DFT results

Within r²SCAN+rVV10 shifted to the HSE06 gap, LaAgSnSe₃ [P2₁/m] is found to have a refractive index for 589 nm light polarised at an angle of 39° to the a-axis of 3.63, a n_b(589 nm) of 3.75 and a RI at 589 nm (27° from the c axis) of 4.06.
ScSI [Pmmn] was studied in r²SCAN+rVV10 shifted to the HSE06 gap, where its refractive index along the a axis at 589 nm equals 2.67, its n_b(589 nm) equals 2.54 and its n_c(589 nm) equals 2.47.
Within r²SCAN shifted to the HSE06 gap, RaTe₂O₆ [Cmcm] is found to have a refractive index along the a axis at 589 nm of 2.10, a n_b(589 nm) of 1.98 and a n_c(589 nm) of 2.07.
Within r²SCAN+rVV10 shifted to the HSE06 gap, Rb₂BeHfSe₄ [Fddd] is found to have a refractive index along the a axis at 589 nm of 2.31, a n_b(589 nm) of 2.15 and a n_c(589 nm) of 2.12.
Within r²SCAN+rVV10 shifted to the HSE06 gap, xilingolite (Pb₃Bi₂S₆) is found to have a RI at 589 nm (close to the ab-plane normal) of 4.06, a refractive index for 589 nm light polarised at an angle of 9° to the a-axis of 4.50 and a n_b(589 nm) of 4.96.
Li₆NiFe(CO₃)₂(PO₄)₂ [Pm] was studied in r²SCAN+U shifted to the HSE06 gap, where its n_b(589 nm) equals 1.61, its refractive index for 589 nm light polarised at an angle of 27° to the a-axis equals 1.68 and its RI at 589 nm (21° from the c axis) equals 1.71.
Within r²SCAN shifted to the HSE06 gap, Li₂AcAlO₄ [I4̄2m] is found to have an ordinary index n_o at 589 nm (E ⊥ c) of 1.82 and a n_c(589 nm) of 1.85.
La₂BiF₁₁ [Ibam] was studied in r²SCAN shifted to the HSE06 gap, where its refractive index along the a axis at 589 nm equals 1.59, its n_b(589 nm) equals 1.57 and its n_c(589 nm) equals 1.52.